Simulation summary

With r²SCAN, we obtain for Cu7P12S9Br7 (P63mc) a nearest neighbours (P–S) of 2.08 Å, a nearest neighbours (Cu–P) of 2.14 Å and a nearest neighbours (Cu–Br) of 2.39 Å.
Calculations on K3TcO5 (P3121) with r²SCAN yield a nearest neighbours (Tc–O) of 1.78 Å and a nearest neighbours (K–O) of 2.62 Å.
With r2SCAN+U, we obtain for Cu3PtO6 (P1) a nearest neighbours (Cu–O) of 1.91 Å and a nearest neighbours (Pt–O) of 1.98 Å.
Calculations on Rb4InU3O12 (I4/mmm) with r2SCAN+U yield a nearest neighbours (U–O) of 2.02 Å, a nearest neighbours (In–O) of 2.19 Å and a nearest neighbours (Rb–O) of 3.03 Å.
With r²SCAN, we obtain for Ba2Pt4CuAs3 (P-4m2) a nearest neighbours (Pt–As) of 2.54 Å, a nearest neighbours (Pt–Cu) of 2.54 Å and a nearest neighbours (Ba–Cu) of 3.34 Å.
Calculations on InNb(PO4)2(SO4) (Cc) with r²SCAN yield a nearest neighbours (S–O) of 1.45 Å, a nearest neighbours (P–O) of 1.49 Å, a nearest neighbours (Nb–O) of 1.90 Å and a nearest neighbours (In–O) of 2.08 Å.
Calculations on BaPdPtGa2 (P4/nmm) with r²SCAN yield a nearest neighbours (Pd–Ga) of 2.57 Å, a nearest neighbours (Pt–Ga) of 2.60 Å and a nearest neighbours (Ba–Pd) of 3.39 Å.
Calculations on RbKGeSeS2 (C2/m) with r2SCAN+rVV10 yield a nearest neighbours (Ge–S) of 2.16 Å, a nearest neighbours (Ge–Se) of 2.29 Å, a nearest neighbours (K–S) of 3.12 Å and a nearest neighbours (Rb–S) of 3.34 Å.
With r2SCAN+rVV10, we obtain for Na2TlSnBr6 (R3) a nearest neighbours (Sn–Br) of 2.78 Å, a nearest neighbours (Na–Br) of 2.90 Å and a nearest neighbours (Tl–Br) of 3.17 Å.
Calculations on Hf2Zn3 (Cmcm) with r²SCAN yield a nearest neighbours (Zn–Zn) of 2.42 Å and a nearest neighbours (Hf–Zn) of 2.86 Å.
Calculations on Sr3Pd3Zn (C2/m) with r²SCAN yield a nearest neighbours (Pd–Zn) of 2.57 Å, a nearest neighbours (Pd–Pd) of 2.76 Å and a nearest neighbours (Sr–Pd) of 3.14 Å.
With r²SCAN, we obtain for Mn2Fe3Al4 (P-3m1) a nearest neighbours (Fe–Fe) of 2.49 Å, a nearest neighbours (Mn–Al) of 2.53 Å, a nearest neighbours (Al–Al) of 2.57 Å and a nearest neighbours (Fe–Al) of 2.58 Å.
With r²SCAN, we obtain for Ti2Ni2IrPdAl2 (P-4m2) a nearest neighbours (Ti–Ir) of 2.59 Å, a nearest neighbours (Ti–Ni) of 2.59 Å, a nearest neighbours (Ni–Al) of 2.60 Å and a nearest neighbours (Pd–Al) of 2.60 Å.
With r²SCAN, we obtain for Sr2MnRh4Ge3 (P-4m2) a nearest neighbours (Rh–Ge) of 2.48 Å, a nearest neighbours (Mn–Rh) of 2.52 Å and a nearest neighbours (Sr–Rh) of 3.25 Å.
Calculations on CsLi2NbS4 (I-42m) with r2SCAN+rVV10 yield a nearest neighbours (Nb–S) of 2.28 Å, a nearest neighbours (Li–S) of 2.62 Å and a nearest neighbours (Cs–S) of 3.31 Å.
Calculations on MgZnSe2 (P3m1) with r²SCAN yield a nearest neighbours (Zn–Se) of 2.38 Å and a nearest neighbours (Mg–Se) of 2.55 Å.